Compound	Space group	Theory	Bader partial charge averaged over Na sites [e]	Bader partial charge averaged over Cr sites [e]	Bader partial charge averaged over H sites [e]	Bader partial charge averaged over F sites [e]
Na₂CrH₂F₈	C2/m	r²SCAN+U	0.92	2.34	0.76	-0.71